Simulation summary

## tetragonal MgIn12Bi3 (P4/mmm)
r2SCAN results
resistivity times mean free path along worst axis: 15.1 ×10⁻¹⁶ Ω m²

## monoclinic Gd2CoSi2 (C2/m)
r2SCAN results
resistivity times mean free path along worst axis: 46.9 ×10⁻¹⁶ Ω m²
spin polarisation of current: -6 %

## rhombohedral Sc3HfCo8 (R3m)
r2SCAN results
resistivity times mean free path along worst axis: 15.9 ×10⁻¹⁶ Ω m²
spin polarisation of current: 27 %

## tetragonal InSn2Sb3 (I4/mmm)
r2SCAN+rVV10 results
resistivity times mean free path along worst axis: 12.0 ×10⁻¹⁶ Ω m²